DFT results

DFT (r2SCAN) predicts that monoclinic SnGeSb4Se8 (P2/m) has a cell volume per atom of 26 Å^3/atom.